Q: What does r2SCAN+rVV10 on rev-vdW-DF2 geometries give for an ordered monolayer of the alkyne C12H5F17 (R-C≡CH → RCC* + ½ H2, R = 1H,1H,2H,2H-perfluorodecyl) on unfunctionalized RuAl(110) (2.28 molecules per nm², 2 per cell) (remark: this kind of calculation missed its lab check; r2SCAN+rVV10's magnetism here may be an artefact; such changes were mostly too negative)?
A: The change in work function on coating is -0.05 eV.

Task: estimate the rev-vdW-DF2 result for an ordered monolayer of the alcohol C10H5F17O (R-OH → RO* + H*, R = 1H,1H,2H,2H-perfluorodecyl, H* on a surface anion) on bare monoclinic HfO2(001) (1.9 molecules per nm², 1 per cell) (remark: this kind of calculation missed its lab check; such changes were mostly too negative; the surface may rebuild to a lower form; the reference surface relaxed to a lower form).
Answer: change in work function on coating (the step in the vacuum level, with no band bending) -0.60 eV

Task: estimate the r2SCAN+rVV10 on rev-vdW-DF2 geometries result for an ordered monolayer of the amine C10H6F17N (R-NH2 → RNH2*, R = 1H,1H,2H,2H-perfluorodecyl) on unfunctionalized MgO(100) (3.25 molecules per nm², 2 per cell) (remark: this kind of calculation missed its lab check; such changes were mostly too negative).
Answer: change in work function on coating (the step in the vacuum level, with no band bending) -0.80 eV

Q: What does r2SCAN+rVV10 on rev-vdW-DF2 geometries give for an ordered monolayer of the phosphonic acid C11H23O3P (R-PO(OH)2 → RPO3H* + H*, R = undec-10-enyl, H* on a surface anion) on bare m-WO3(001) surface (1.84 molecules per nm², 1 per cell) (remark: this kind of calculation missed its lab check; such changes were mostly too negative; protons moved, so the layer isn't quite the equation's product)?
A: The change in work function on coating (the step in the vacuum level, with no band bending) is -1.01 eV.

Q: What does rev-vdW-DF2 give for an ordered monolayer of the thiol C11H24OS (R-SH → RS* + H*, R = 11-hydroxyundecyl, H* on a surface anion) on unfunctionalized GaN(10-10) (2.43 molecules per nm², 2 per cell) (remark: this kind of calculation missed its lab check; such changes were mostly too negative)?
A: The change in work function on coating (the step in the vacuum level, with no band bending) is -0.16 eV.

Task: estimate the rev-vdW-DF2 result for an ordered monolayer of the phosphonic acid C6H7O3P (R-PO(OH)2 → RPO3H* + H*, R = phenyl, H* on a surface anion) on unfunctionalized AlN(10-10) (2.59 molecules per nm², 2 per cell) (remark: this kind of calculation missed its lab check; such changes were mostly too negative; protons moved, so the layer isn't quite the equation's product).
Answer: change in work function on coating (the step in the vacuum level, with no band bending) 0.57 eV

Task: estimate the optB88-vdW on rev-vdW-DF2 geometries result for an ordered monolayer of the amine C10H6F17N (R-NH2 → RNH2*, R = 1H,1H,2H,2H-perfluorodecyl) on clean Ni(111) (3.21 molecules per nm², 1 per cell) (remark: this kind of calculation missed its lab check; such changes were mostly too negative; noisy by about 0.05 eV).
Answer: change in work function on coating -1.40 eV

Task: estimate the BEEF-vdW on rev-vdW-DF2 geometries result for an ordered monolayer of the alkyne C12H5F17 (R-C≡CH → RCC* + ½ H2, R = 1H,1H,2H,2H-perfluorodecyl) on bare TiN(100) (3.74 molecules per nm², 2 per cell) (remark: this kind of calculation missed its lab check; such changes were mostly too negative).
Answer: change in work function on coating 2.63 eV